Computed values

Formula; Symmetry; Case; Functional; Remark; Result
tetragonal NdFeSi3; I4mm, #107; -; PBEsol+DMFT; -; "maximum PM-phase persistent d-shell moment 0.139 μ_B; instantaneous d-shell moment (maximum over sites) 1.613 μ_B; quasiparticle mass enhancement 1.172"
monoclinic CrGaNbVO8; Cm, #8; -; PBEsol+DMFT; -; "maximum PM-phase persistent d-shell moment 2.913 μ_B; instantaneous d-shell moment (maximum over sites) 3.062 μ_B"
tetragonal Ir10CoNi; I4/mmm, #139; -; PBEsol+DMFT; -; "maximum PM-phase persistent d-shell moment 0.862 μ_B; instantaneous d-shell moment (maximum over sites) 1.634 μ_B; quasiparticle mass enhancement 1.416"
Ni3Cu; P4/mmm; -; PBEsol+DMFT; -; "maximum PM-phase persistent d-shell moment 0.308 μ_B; instantaneous d-shell moment (maximum over sites) 1.028 μ_B; quasiparticle mass enhancement 2.221"
Ru; Pm-3n; -; PBEsol+DMFT; -; "maximum PM-phase persistent d-shell moment 0.216 μ_B; instantaneous d-shell moment (maximum over sites) 1.611 μ_B; quasiparticle mass enhancement 1.293"
trigonal Ta2Ru; P-3m1, #164; -; PBEsol+DMFT; -; "maximum PM-phase persistent d-shell moment 0.027 μ_B; instantaneous d-shell moment (maximum over sites) 1.504 μ_B; quasiparticle mass enhancement 1.038"
FeB2; R-3m; -; PBEsol+DMFT; -; "maximum PM-phase persistent d-shell moment 0.265 μ_B; instantaneous d-shell moment (maximum over sites) 1.700 μ_B; quasiparticle mass enhancement 1.350"
tetragonal LaRu2GeP; I4mm, #107; -; PBEsol+DMFT; -; "maximum PM-phase persistent d-shell moment 0.052 μ_B; instantaneous d-shell moment (maximum over sites) 1.455 μ_B; quasiparticle mass enhancement 1.072"
monoclinic YCo; P21/m, #11; -; PBEsol+DMFT; -; "maximum PM-phase persistent d-shell moment 0.257 μ_B; instantaneous d-shell moment (maximum over sites) 1.461 μ_B; quasiparticle mass enhancement 1.413"
trigonal Co2Al2Si; P-3m1, #164; -2% uniaxial deformation along [0001]; PBEsol+DMFT; -; "maximum PM-phase persistent d-shell moment 0.108 μ_B; instantaneous d-shell moment (maximum over sites) 1.309 μ_B; quasiparticle mass enhancement 1.263"
HfTaNbIr; F-43m; -; PBEsol+DMFT; -; "maximum PM-phase persistent d-shell moment 0.206 μ_B; instantaneous d-shell moment (maximum over sites) 1.716 μ_B; quasiparticle mass enhancement 1.085"
cubic Ti2AgGa; Fm-3m, #225; in the Sc2AgGa lattice; PBEsol+DMFT; -; "maximum PM-phase persistent d-shell moment 0.564 μ_B; instantaneous d-shell moment (maximum over sites) 1.756 μ_B; quasiparticle mass enhancement 1.659"
rhombohedral Nb2AlC; R-3m, #166; -; PBEsol+DMFT; -; "maximum PM-phase persistent d-shell moment 0.099 μ_B; instantaneous d-shell moment (maximum over sites) 1.697 μ_B; quasiparticle mass enhancement 1.083"
tetragonal FePt2Ni; P4/mmm, #123; -; PBEsol+DMFT; -; "maximum PM-phase persistent d-shell moment 2.817 μ_B; instantaneous d-shell moment (maximum over sites) 2.980 μ_B"
cubic perovskite SrFeO3; -; +4.5% [001] uniaxial strain, lateral dimensions fixed; PBEsol+DMFT; -; "maximum PM-phase persistent d-shell moment 3.761 μ_B; instantaneous d-shell moment (maximum over sites) 3.921 μ_B"
trigonal Na2FeO2; P-3m1, #164; -; PBEsol+DMFT; not the ground state; "maximum PM-phase persistent d-shell moment 4.794 μ_B; instantaneous d-shell moment (maximum over sites) 4.813 μ_B"
FeB-type TiSi; Pnma, #62; biaxial ε∥ = -0.8%, (100) plane; PBEsol+DMFT; -; "maximum PM-phase persistent d-shell moment 0.039 μ_B; instantaneous d-shell moment (maximum over sites) 1.638 μ_B; quasiparticle mass enhancement 1.136"
hexagonal TiSiC2; P63mc, #186; biaxial ε∥ = -4.5%, (10-10) plane; PBEsol+DMFT; -; "maximum PM-phase persistent d-shell moment 0.000 μ_B; instantaneous d-shell moment (maximum over sites) 1.466 μ_B"
BaSrLaRuO6; R3; -1.5% uniaxial strain along [11-20]; PBEsol+DMFT; not the ground state; "maximum PM-phase persistent d-shell moment 2.399 μ_B; instantaneous d-shell moment (maximum over sites) 2.708 μ_B"
hexagonal TlCoCl3; P63/mmc, #194; biaxial ε∥ = -2.4%, (10-10) plane; PBEsol+DMFT; -; "maximum PM-phase persistent d-shell moment 2.830 μ_B; instantaneous d-shell moment (maximum over sites) 2.862 μ_B"
hexagonal Co3N; -; +0.75% uniaxial deformation along [0001]; PBEsol+DMFT; -; "maximum PM-phase persistent d-shell moment 0.562 μ_B; instantaneous d-shell moment (maximum over sites) 1.575 μ_B; quasiparticle mass enhancement 2.160"
Nb2CSb MAX phase; P63/mmc, #194; -; PBEsol+DMFT; -; "maximum PM-phase persistent d-shell moment 0.104 μ_B; instantaneous d-shell moment (maximum over sites) 1.702 μ_B; quasiparticle mass enhancement 1.084"
tetragonal FeCoS2; P-4m2, #115; in the MnCoS2 lattice; PBEsol+DMFT; -; "maximum PM-phase persistent d-shell moment 0.389 μ_B; instantaneous d-shell moment (maximum over sites) 1.966 μ_B; quasiparticle mass enhancement 1.411"
Rh3NiGa2; P-3m1; -; PBEsol+DMFT; -; "maximum PM-phase persistent d-shell moment 0.575 μ_B; instantaneous d-shell moment (maximum over sites) 1.190 μ_B; quasiparticle mass enhancement 1.819"
tetragonal HfVSi; P4/nmm, #129; -; PBEsol+DMFT; -; "maximum PM-phase persistent d-shell moment 0.138 μ_B; instantaneous d-shell moment (maximum over sites) 1.837 μ_B"
hexagonal InVSe2; P-6m2, #187; shear strain of +1.5% between the [0001] and [1-100] directions; PBEsol+DMFT; -; "maximum PM-phase persistent d-shell moment 0.392 μ_B; instantaneous d-shell moment (maximum over sites) 1.909 μ_B; quasiparticle mass enhancement 1.344"
tetragonal Ba2V2Se2OF2; I4/mmm, #139; +1.5% uniaxial deformation along [100]; PBEsol+DMFT; not the ground state; "maximum PM-phase persistent d-shell moment 2.916 μ_B; instantaneous d-shell moment (maximum over sites) 3.018 μ_B"
tetragonal Ti4CdAg; P4/mmm, #123; -; PBEsol+DMFT; -; "maximum PM-phase persistent d-shell moment 0.160 μ_B; instantaneous d-shell moment (maximum over sites) 1.693 μ_B; quasiparticle mass enhancement 1.190"
CaRhMnSi2; I-4m2; -; PBEsol+DMFT; -; "maximum PM-phase persistent d-shell moment 2.504 μ_B; instantaneous d-shell moment (maximum over sites) 2.937 μ_B"
monoclinic K2Ti2O5; C2/m, #12; -; PBEsol+DMFT; -; "maximum PM-phase persistent d-shell moment 0.054 μ_B; instantaneous d-shell moment (maximum over sites) 1.213 μ_B"
orthorhombic Co2Sn3Pb; Fmm2, #42; under 8 GPa; PBEsol+DMFT; -; "maximum PM-phase persistent d-shell moment 0.168 μ_B; instantaneous d-shell moment (maximum over sites) 1.377 μ_B; quasiparticle mass enhancement 1.340"
tetragonal MoGeSi; I4mm, #107; -; PBEsol+DMFT; -; "maximum PM-phase persistent d-shell moment 0.035 μ_B; instantaneous d-shell moment (maximum over sites) 1.686 μ_B; quasiparticle mass enhancement 1.059"